DFT results

We ran r2SCAN+D3(BJ) on Hf3TiSe5Te3 in P3m1, trigonal (+2.4% uniaxial strain along [1-100], other dimensions held) and found that its near-Fermi-level density of states (DOS, window half-width ≈ 0.4 eV) is 0.262 states/eV per atom, its total energy per atom referenced to zero strain is 4.657 meV atom⁻¹ and its σ_uniaxial (tensile > 0) is 2.346 GPa.

When Pt5PdTe12 in C2/m, monoclinic is calculated with r2SCAN+D3(BJ), the near-Fermi-level density of states (DOS, window half-width ≈ 0.4 eV) is 0.340 states/eV per atom.